DFT results

When Au on Cd's site in zinc-blende CdTe (F-43m) (charge -1, atom: Te with 1 Au at 2.75 Å and 3 Cd at 2.81 Å, 2.7 Å from the defect) is calculated with r²SCAN, the ground-state Bader charge of Te is -0.43 e and the Te Bader charge variation ΔQ with respect to the perfect lattice is 0.17 e.